Simulation summary

At the r2SCAN+rVV10 level, NaBiO3 (space group P-1) shows a density ρ of 6.44 g/cm3, a signed distance to the hull of all other phases (positive above) of 28 meV/atom and a cohesive energy Ec of 3.74 eV atom⁻¹. As measured, NaBiO3 (R-3) has a density of 6.5 g/cm³ (given as relative density).
At the r2SCAN level, NaAlSiO4 (space group I-4, tetragonal) shows a density ρ of 2.56 g/cm3, a signed distance to the hull of all other phases (positive above) of 26 meV/atom and a cohesive energy Ec of 5.90 eV atom⁻¹. In the lab, NaAlSiO4 (high nepheline, orthorhombic) shows a density of 2.47 g/cm³ (293 K).